Task: estimate the r²SCAN result for an O atom (bonded to 3 Ga; 3.78 Å from the defect) at an O vacancy holding two H (charge 0; as two H on metals; the missing O was bonded to 3 Ga and 1 Zn; nearest metals Ga at 1.7 Å, Ga at 2.0 Å, Ga at 2.4 Å, Zn at 2.7 Å and Ga at 3.5 Å) in non-crystalline In–Ga–Zn oxide with [In]:[Ga]:[Zn] = 1:4:1 (remark: not checked against measurements; a learned potential made the glass; with the core hole its sign may differ).
Answer: initial-state O 1s binding-energy shift (relative to its element's mean in the defect-free film) 0.29 eV and initial-state O 1s binding-energy shift (relative to the same atom without the defect) -0.01 eV